Calculated properties

Compound & Case & Theory & Remark & Thermodynamic energy threshold E$_{thr}$ at 0 K [eV] \\
\hline
gas-phase DEA reaction POBr + e⁻ → PO + Br⁻ & - & PBE0-D3(BJ)//ωB97X-D3(BJ) & not checked against measurements & -0.10 \\
gas-phase dissociative electron attachment e⁻ + CrO2H(OiPr) → CrO2(OiPr) + H⁻ & - & r2SCAN-D4//ωB97X-D3(BJ) & not checked against measurements; the double hybrid and the other functionals disagree & 1.78 \\
gas-phase dissociative ionization e⁻ + SiEt4 → SiEt3⁺ + C2H5 + 2 e⁻ & - & B2GP-PLYP-D3(BJ)//ωB97X-D3(BJ) & not checked against measurements & 9.64 \\
gas-phase dissociative ionization e⁻ + WF6(NMe3) → WF6⁺ + NMe3 + 2 e⁻ & - & B2GP-PLYP-D3(BJ)//ωB97X-D3(BJ) & not checked against measurements & 14.32 \\
gas-phase dissociative ionization e⁻ + Al(NMe2)2 → Al(NMe2) + NMe2⁺ + 2 e⁻ & - & CCSD(T)//ωB97X-D3(BJ) & not checked against measurements; a ground state's spin is unsure; the ion is taken intact, though it has a lower isomer & 10.95 \\
gas-phase dissociative ionization e⁻ + isoprene → CH3CCH2⁺ + C2H3 + 2 e⁻ & parent molecule: 2-methyl-1,3-butadiene & CCSD(T)//ωB97X-D3(BJ) & - & 12.37 \\
gas-phase dissociative electron attachment e⁻ + GaMe2(NSi2H6) → GaMe(NSi2H6) + CH3⁻ & - & PBE0-D3(BJ)//ωB97X-D3(BJ) & not checked against measurements & 3.23 \\
the gas-phase dissociative electron attachment e⁻ + BCl2(NHtBu) → BCl2 + NHtBu⁻ & - & B2GP-PLYP-D3(BJ)//ωB97X-D3(BJ) & not checked against measurements & 4.82 \\
gas-phase dissociative electron attachment e⁻ + TiCl3(SMe) → TiCl2(SMe)⁻ + Cl & - & CCSD(T)//ωB97X-D3(BJ) & not checked against measurements; some of this molecule's thresholds have a large triples correction & 2.44 \\
gas-phase ion-pair formation e⁻ + GeH3Ph → GeH3⁻ + Ph⁺ + e⁻ & - & ωB97M-V//ωB97X-D3(BJ) & not checked against measurements & 10.16 \\
the gas-phase ion-pair formation e⁻ + BH2(PH3) → BH2⁻ + PH3⁺ + e⁻ & - & r2SCAN-D4//ωB97X-D3(BJ) & not checked against measurements; a ground state's spin is unsure & 10.90 \\
dissociative ionization of gas-phase HOI by electron impact to give IO⁺ + H + 2e⁻ & - & B2GP-PLYP-D3(BJ)//ωB97X-D3(BJ) & not checked against measurements & 13.68 \\
DEA reaction of an isolated Fe(CO) molecule yielding Fe⁻ and neutral CO & - & B2GP-PLYP-D3(BJ)//ωB97X-D3(BJ) & not checked against measurements; a ground state's spin is unsure; the neutral has a lower form & 0.25 \\
gas-phase dissociative electron attachment e⁻ + Rh(Me-amd) → Rh⁻ + Me-amd & Me-amd: N,N'-dimethylacetamidinato & PBE0-D3(BJ)//ωB97X-D3(BJ) & not checked against measurements; a ground state's spin is unsure; an atom's spin-orbit lowering may be too small & 1.83 \\
the gas-phase dissociative ionization e⁻ + SiMe3Br → SiMe3⁺ + Br + 2 e⁻ & - & PBE0-D3(BJ)//ωB97X-D3(BJ) & not checked against measurements & 10.49 \\
gas-phase DEA reaction YCl$_{3}$(CO) + e⁻ → YCl$_{2}$(CO) + Cl⁻ & - & r2SCAN-D4//ωB97X-D3(BJ) & not checked against measurements & 1.28 \\
the gas-phase dissociative ionization e⁻ + Si(CH2tBu)F3 → Si(CH2tBu)F2 + F⁺ + 2 e⁻ & - & B2GP-PLYP-D3(BJ)//ωB97X-D3(BJ) & not checked against measurements & 24.33 \\
gas-phase ion-pair formation e⁻ + ZnMe(NHtBu) → Zn(NHtBu)⁺ + CH3⁻ + e⁻ & - & r2SCAN-D4//ωB97X-D3(BJ) & not checked against measurements & 10.53 \\
gas-phase dissociative ionization e⁻ + SeHMe → SeH + CH3⁺ + 2 e⁻ & - & CCSD(T)//ωB97X-D3(BJ) & not checked against measurements & 12.43 \\
gas-phase dissociative ionization e⁻ + InCl(OiPr) → InCl + OiPr⁺ (rearranged) + 2 e⁻ & - & r2SCAN-D4//ωB97X-D3(BJ) & not checked against measurements & 6.90 \\
gas-phase ion-pair dissociation e⁻ + MnOCl$_{2}$ → MnCl$_{2}$⁺ + O⁻ + e⁻ & - & ωB97M-V//ωB97X-D3(BJ) & not checked against measurements; unsure, as CCSD(T) disagrees & 11.43 \\
dissociative (e,2e) ionization of gas-phase Sb(NH$_{2}$) to NH$_{2}$⁺ and neutral Sb & - & r2SCAN-D4//ωB97X-D3(BJ) & not checked against measurements; a ground state's spin is unsure & 13.38 \\
EI fragmentation C(OH)$_{2}$ + e⁻ → [OH]⁺ + C(OH) + 2e⁻ (gas phase) & - & CCSD(T)//ωB97X-D3(BJ) & not checked against measurements & 17.56 \\
gas-phase dissociative electron attachment e⁻ + PH2(NHtBu) → PH2⁻ + NHtBu & - & B2GP-PLYP-D3(BJ)//ωB97X-D3(BJ) & not checked against measurements & 1.90 \\